At the PBEsol level, disorder due to antisite defects in cubic CoSi2 in Fm-3m, No. 225 (chemical long-range order 0.89 (1 ordered, 0 random), spin-polarized from a ferromagnetic start) shows a typical distance from Co to the nearest Co of 3.74 Å, a typical distance from Co to the nearest Si of 2.26 Å and a typical distance from Si to the nearest Si of 2.60 Å.